Calculations on the gas-phase dissociation In(OMe)3 → In(OMe)2 + OCH3 with B2GP-PLYP-D3(BJ)//ωB97X-D3(BJ) (remark: not checked against measurements) yield a ΔE_diss(0 K) of 2.83 eV.
With B2GP-PLYP-D3(BJ)//ωB97X-D3(BJ), we obtain for the gas-phase dissociative ionization e⁻ + LaCp → La + Cp⁺ + 2 e⁻ (remark: not checked against measurements; a ground state's spin is unsure; spin-contaminated; an atom's spin-orbit lowering may be too small) a reaction threshold energy from thermochemistry at 0 K of 12.47 eV.
With B2GP-PLYP-D3(BJ)//ωB97X-D3(BJ), we obtain for the gas-phase dissociative electron attachment e⁻ + AlMe2(NCO) → AlMe2⁻ + NCO (remark: not checked against measurements) a reaction threshold energy from thermochemistry at 0 K of 4.76 eV.
Calculations on D022 Al3V (I4/mmm) (D022 structure) with RPBE + Boltzmann transport (remark: the same calculation in r2SCAN missed its lab check) yield a phonon-limited electrical resistivity along a at 673 K of 91.2 μΩ-cm, a ρph along the c axis at 673 K of 50.4 μΩ-cm and a ρph,avg at 673 K (average over directions) of 71.8 μΩ-cm.
With r2SCAN (VASP), we obtain for Te on Au's site at the intrinsic stacking fault on (111) in Au (Fm-3m) (relative to its site in the bulk) (remark: not checked against measurements) a site energy ΔE in a hexagonal (ABA) stacking environment, 1.2 Å from the central plane of the planar defect of -0.135 eV, a site energy at 3.6 Å from the fault center (cubic stacking) of -0.068 eV, a site energy at 6.0 Å from the fault center (cubic stacking) of -0.017 eV and a site energy at 10.7 Å from the fault center (cubic stacking) of -0.001 eV.
Calculations on MoCl5 adsorbed on a full inhibitor layer of acetic acid (bound by AcOH + OH* → C2H3O2* + H2O; 4.5 per nm²) on hydroxylated m-ZrO₂(1̄11) with 4.5 × 10¹⁴ bridging OH/cm² (1.33 nm² surface unit cell) with optB88-vdW//r2SCAN+rVV10 (remark: not checked against measurements) yield a molecular ΔE_ads (negative for binding) of -0.87 eV.
Calculations on Sb on the Ti site (Sb(Ti)) in B1 titanium carbide with DFT (PBEsol) (remark: not checked against measurements) yield an elastic dipole P, with Pij = P δij (positive for expansion of the host) of 10.1 eV.
With r2SCAN on HSE06 geometries, we obtain for the Ta interstitial (Taᵢ) in beta-silicon nitride (P6₃/m, hexagonal) (charge -2, spin 1/2, about C1 symmetry, nucleus: Si with 4 N at 1.80 to 1.95 Å and 1 Ta at 2.46 Å, 2.46 Å from the atom with the most spin) (remark: a lower, rearranged state exists; the isotropic part lacks core polarization) a Si-29 contact hyperfine constant of 27.3 MHz and a ²⁹Si anisotropic HFCC A_aniso (A∥ = A_iso + 2A_aniso) of 1.28 MHz.
With harmonic transition-state theory on RPBE//rev-vdW-DF2, we obtain for the reaction TiCpCl3* + H* → TiCpCl2* + HCl* on Al-terminated Al3Ti(110) (remark: only an estimate, as no saddle converged) a log10 of the site-normalized forward rate constant in s⁻¹ at unit coverages, 200 °C of 1.2, a log10 of the site-normalized forward rate constant in s⁻¹ at unit coverages, 300 °C of 3.1, a log10 of the site-normalized forward rate constant in s⁻¹ at unit coverages, 400 °C of 4.5 and a log10 of the backward rate constant in site⁻¹ s⁻¹ at 300 °C and unit coverages of 8.1.
With ωB97X-D3(BJ), we obtain for gaseous BH(NMe3) (name: hydrido(trimethylamine)boron) (remark: a ground state's spin is unsure) a B–H distance (center to ligand) of 1.236 angstrom, a boron–nitrogen distance of 1.658 angstrom and a bond angle ∠(H–B–N) of 99 degrees.
Calculations on an O atom (bonded to 1 In, 1 Ga and 1 Zn; 2.79 Å from the defect) at interstitial H (charge -1; as H on metal; nearest metals In at 1.9 Å, Zn at 1.9 Å, Zn at 2.5 Å, In at 3.2 Å and In at 3.3 Å) in amorphous InGaZnO4 (cooled at 3 K/ps) with LAK on r2SCAN geometries (remark: such values missed their lab check; a learned potential made the glass; usually not the lowest form at this charge; includes a lasting rearrangement of the glass) yield a ¹⁷O C_Q of -4.36 MHz.
With r2SCAN meta-GGA, we obtain for O vacancy with added N near the amorphous SiO₂/amorphous InGaZnO₄ interface (z = 0.8 Å into amorphous InGaZnO₄, with z = 0 at interface 1) (remark: one site in one model; a lower structure may be missing; includes a wider rearrangement of the stack; not checked against measurements) a binding energy of N relative to a free N atom (positive if bound), charge state +2 before and after binding of 2.68 eV.
With LAK ΔSCF on r2SCAN geometries, we obtain for a Zn atom (neighbours O at 1.89, 1.95 and 1.99 Å; H at 1.76 Å; nearest metal Zn at 2.77 Å; 1.76 Å from the defect) at an O vacancy holding one H (charge -1; as H on metal; the missing O was bonded to 2 In and 1 Zn; nearest metals In at 1.6 Å, In at 2.1 Å, In at 2.2 Å, Zn at 2.6 Å and Zn at 3.1 Å) in a-In–Ga–Zn–O with cation ratio In:Ga:Zn = 3:1:1 (remark: not checked against measurements; a learned potential made the glass; it may ionize in a larger cell; metals trap two of the electrons, and in HSE06 such forms are almost never as stable as charge +1; without the cell's charged background, about 0.2 eV higher per unit of positive charge) a Zn 2p XPS binding energy shift vs. the mean over Zn atoms in the defect-free film of 0.86 eV.
With ωB97M-V/SMD//B3LYP-D4, we obtain for the second transition state in the aqueous cleavage of the Hf-O bond of Hf(OH)3-OTi(OH)3 (a cluster model of doped or mixed HfO2) by H2O2 (keeping its O-O bond) (3 further explicit waters, etchant at 1 mol/L, a path on which the metal first binds the new group; at this point: Hf-O forms and 2 H transfers) a Wiberg bond order between the central Hf and the leaving O of 0.54, an IAO atomic charge at the Hf centre of 1.69 e, a partial charge on the leaving oxygen from intrinsic atomic orbital analysis of -0.85 e and a Wiberg bond order (WBO) of the forming hafnium–oxygen bond of 0.53.
Calculations on AlEt3 adsorbed on bare RuAl(110) (coverage 1.00 per nm², intact) with r2SCAN+rVV10 yield a minimum Al_ads–Al_surf bond length of 2.69 angstrom, a d_min(Al_ads-Ru_surf) of 2.50 angstrom, a d_min(C_ads-Ru_surf) of 2.31 angstrom, a d_min(H_ads-Ru_surf) of 2.02 angstrom, a largest adsorption-induced change in Al-C bond length of 0.241 angstrom and a largest adsorption-induced change in C-H bond length of 0.038 angstrom.
With LAK on r2SCAN geometries, we obtain for an O atom (bonded to 3 In and 1 Zn; 3.93 Å from the defect) at an O vacancy (charge +2; the missing O was bonded to 1 In and 3 Zn; nearest metals Zn at 2.0 Å, Zn at 2.0 Å, Zn at 2.3 Å, In at 2.7 Å and In at 3.3 Å) in amorphous InZnO_x (In/Zn = 2/1) (remark: such values missed their lab check; a learned potential made the glass) a ¹⁷O C_Q of -2.81 MHz.
Calculations on H₂S on the 2×1 Ge(100) surface, each dimer half SH- and half H-terminated, with the SH ends all on one side of the row (adsorbed without dissociation, 0.78/nm²) with r2SCAN+rVV10 yield a q_ads (Bader, net) of -0.02 e and an E_vac(after adsorption) − E_vac(before adsorption) of 0.09 eV.
With ωB97X-D3(BJ), we obtain for gaseous SiHI2 (name: diiodosilyl radical) a zero-point energy EZP of 0.271 eV.
With r2SCAN+rVV10 on rescaled rev-vdW-DF2 geometries, we obtain for outward migration of atomic boron at the silicon-terminated (101̄2) surface of TaSi₂ (1.0 B/nm², subsurface (≤ 2.15 Å deep) → surface, most stable site of each) (remark: not checked against measurements) an overall energy barrier without zero-point correction of 1.03 eV.
With scalar-relativistic r2SCAN, we obtain for an isolated pair of neutral S and Sr atoms (lowest electronic state found, spin-unrestricted) a twice the total spin projection (2S_z) at 1.8 Å of 0.00, a twice the total spin projection (2S_z) at 2 Å of 0.00 and a twice the total spin projection (2S_z) at 2.2 Å of 0.00.
With HSE06 hybrid DFT, we obtain for interstitial O in a non-crystalline In-Ga-Zn mixed oxide (In:Ga:Zn = 1:1:4 by moles of metal) (at a site where it rests at charge 0 as a peroxide ion, with O bonded to Zn at 1.94 Å, Zn at 1.94 Å, In at 2.54 Å, and O bonded to In at 2.12 Å, Zn at 2.21 Å, Fermi level at the conduction band minimum, against ½O2) (remark: a learned potential made the glass; not checked against measurements, and a related check on crystals missed; one site in one model) an energy required to form the defect in charge state 0 of 0.84 eV and an energy required to form the defect in charge state -2 of -1.12 eV.
Calculations on the reaction star-C4* → CCC* + C* on Al-terminated γ-TiAl(110) (star-C4: three bare carbon atoms around a fourth) with optB88-vdW//rev-vdW-DF2 (remark: not checked against measurements) yield a ΔE_rxn (species adsorbed separately) of -0.39 eV.
Calculations on the gas-phase dissociation AlH2Me⁻ → AlH2⁻ + CH3 with ωB97M-V//ωB97X-D3(BJ) (remark: not checked against measurements) yield a dissociation energy D_0 of 2.53 eV.
Calculations on a WSi₂/ZrO₂/WSi₂ capacitor (polar Pca2_1 (001) film, (110) electrodes, short-circuited) (8 cation planes thick, tetragonal WSi2 strained to fit the film, abrupt single-domain model, polarization counted from cubic fluorite) with RPBE on r2SCAN+rVV10 geometries (remark: not checked against measurements; the electrode is strained by up to 7.2%) yield an internal electric field along the film normal (positive along the polarization) of 3.7 MV/cm.
With r2SCAN+rVV10, we obtain for rock-salt GaN co-doped with 25 at.% Zn and 25 at.% Zr (cation basis) (zero pressure, one Ga₂₄Zn₁₂Zr₁₂N₄₈ SQS) a mean net Bader charge of Ga of 1.70 e, a mean net Bader charge of Zr of 2.38 e, a mean net Bader charge of Zn of 1.16 e and a mean net Bader charge of N of -1.73 e.
Calculations on polar orthorhombic (Pca21) ZrO2 with Ge on 6.25% of the cation sites ((111) film at 0% biaxial strain, one quasi-random Zr30Ge2O64 cell) with DFT (PBEsol) (remark: not checked against measurements) yield an average low-frequency dielectric constant at constant strain of 27.6, an out-of-plane static dielectric constant at fixed strain of 28.8, a one third of the trace of the optical dielectric tensor of 5.46, an ε11^S (static, a = long axis) of 21.7, a static dielectric tensor component ε22 at constant strain of 30.2 and a κ along the polar axis c (static, fixed strain) of 30.8.
With LAK + Boltzmann transport, we obtain for ideal flat Si-terminated MoSi₂(112) surface of the C11b phase, free of adsorbates (terminated with the top layer 0.65 Å above the next ((Mo)) layer, (1×1) surface cell) (remark: the same calculation in r2SCAN missed its lab check on pure metals) a 1 − p, with p the Fuchs specularity parameter (0 for specular reflection) of 0.752, a resistivity size-effect coefficient per surface, Δρ × t, thick-film limit, average over current directions of 103.27 μΩ cm nm, a Δρ·d per surface, thick-film limit, I ∥ [111̄] of 183.63 μΩ cm nm, a Δρ·d per surface, thick-film limit, I ∥ [11̄0] of 20.90 μΩ cm nm, a 1 - p, unrelaxed (0 for a specular surface) of 0.770 and a (ρ − ρ_bulk)·d per surface of a thick film in the fully diffuse limit of 137.41 μΩ cm nm.
With PBE0-D3(BJ)//ωB97X-D3(BJ), we obtain for the gas-phase ion-pair formation e⁻ + IrMeF3 → IrMeF2⁺ + F⁻ + e⁻ (remark: not checked against measurements; a ground state's spin is unsure) a reaction threshold energy from thermochemistry at 0 K of 9.26 eV.
With r2SCAN+rVV10, we obtain for one W atom on free-standing graphene with a single C vacancy under 6% biaxial tensile strain (adsorbed state, 71-atom supercell of the sheet) an E_vac − EF on the atom's side of 4.26 eV.
With HSE06-D3(BJ)//r2SCAN+rVV10, we obtain for the reaction Zn* + BF3(g) → [1 B in Zn's place, with 1 F adsorbed]* + ZnF2(g) at a top Zn atom (originally bonded to 3 O) on bare wurtzite ZnO(10-10) (1.34 nm² cell) (remark: not checked against measurements) a reaction energy for the conversion step of 0.82 eV.
Calculations on the gas-phase dissociation OtBu⁻ → Me2CO + CH3⁻ (parent molecule: tert-butoxyl radical) with ωB97M-V//ωB97X-D3(BJ) (remark: not checked against measurements) yield a dissociation energy D_0 of 1.83 eV.
Calculations on AlHBr₂(a) → AlHBr(a) + Br(a) on the Mo(110) facet with rev-vdW-DF2 (remark: the saddle is mainly another motion than the bond's breaking) yield a stretched Al-Br bond length in the TS geometry (bond breaking) of 2.39 angstrom, a modulus of the imaginary harmonic frequency of the transition structure on a rigid slab of 14 cm^-1, a q_Bader(ads) at the TS of -0.36 e and a zero-point vibrational energy correction to the forward reaction barrier of -0.01 eV.